Calculated properties

Crystal	Space group	Case	Method	Remark	Substitution energy [eV]
AlCuPt2	P4/mmm	cadmium-on-aluminum substitution, 1 out of 8	HSE06	-	2.0
YbCo2	Fd-3m	Al substituting for Co, 1 in 16	MACE-MPA-0 (machine-learned potential)	-	-0.9
Ni3CoNb2	P63/mmc	iron-on-cobalt substitution, 1 out of 6	optPBE-vdW	doubtful: it includes the strain energy of another functional's geometry	0.0
gadolinium titanate	Fd-3m	zirconium-on-gadolinium substitution, 1 out of 8	HSE06	doubtful: it includes the strain energy of another functional's geometry	1.5
MoTaAs4	Cm	zirconium-on-tantalum substitution, 1 out of 6	PET-OMat-S (machine-learned potential)	-	-0.8
Hf3ZrN2	P-3m1	W substituting for Zr, 1 in 6	r²SCAN+SOC	doubtful: it includes the strain energy of another functional's geometry	1.7
FeGa3	P42/mnm	Be substituting for Ga (2-fold site), 1 in 24	PBEsol	-	1.1
Al2Zn2La	I4/mmm	mercury-on-aluminum substitution, 1 out of 10	HSE06	doubtful: it includes the strain energy of another functional's geometry	0.3
Zn4Hg2S3Se3	P3m1	bismuth-on-mercury substitution (site 2 of 2), 1 out of 8	PBEsol	-	1.2
TlCsBr2	R-3m	sulfur-on-bromine substitution, 1 out of 14	SCAN+rVV10	doubtful: it includes the strain energy of another functional's geometry	2.8
LiTaCoGa	F-43m	Nb substituting for Ta, 1 in 8	r2SCAN	-	-0.1
Cu2ZnSiSe4	Pmn21	Ni substituting for Si, 1 in 4	BEEF-vdW	doubtful: it includes the strain energy of another functional's geometry	1.2
CeNiAs	P-6m2	Al substituting for As, 1 in 8	HSE06	doubtful: it includes the strain energy of another functional's geometry	1.8
InAl5Sb6	Pm	Sn substituting for Sb (site 6 of 6), 1 in 12	r2SCAN	-	1.3
Al5Mo	P6322	bismuth-on-molybdenum substitution, 1 out of 8	LDA	doubtful: it includes the strain energy of another functional's geometry	4.8
cinnabar cadmium telluride	P3121	calcium-on-cadmium substitution, 1 out of 12	LDA	doubtful: it includes the strain energy of another functional's geometry	-2.2
Al2Ru3La5	I213	iridium-on-ruthenium substitution, 1 out of 12	PET-OMat-S (machine-learned potential)	-	-1.0
NiPt2Fe	P4mm	manganese-on-iron substitution, 1 out of 8	r2SCAN	doubtful: the cells may differ in a second way, such as a distortion that only some of them made, so their differences needn't come from the stated change	-0.5
Os2YbSi2	I4/mmm	gallium-on-silicon substitution, 1 out of 10	r²SCAN+rVV10	doubtful: it includes the strain energy of another functional's geometry	1.2
Au2IrSc	P4/mmm	lanthanum-on-scandium substitution, 1 out of 8	HSE06	-	1.3
OsAcRb2O6	Fm-3m	strontium-on-rubidium substitution, 1 out of 8	HSE06	doubtful: it includes the strain energy of another functional's geometry	-2.3
In3GaP3As	Amm2	Hg substituting for Ga, 1 in 4	PET-OMat-S+D3(BJ) (machine-learned potential)	-	1.4
Ga3In3As4Sb2	Pmm2	silicon-on-antimony substitution (next to 4 In), 1 out of 4	rev-vdW-DF2	doubtful: it includes the strain energy of another functional's geometry	0.7
ZnNi3Si2	P6/mmm	cobalt-on-nickel substitution, 1 out of 18	SevenNet-0 (machine-learned potential)	-	0.0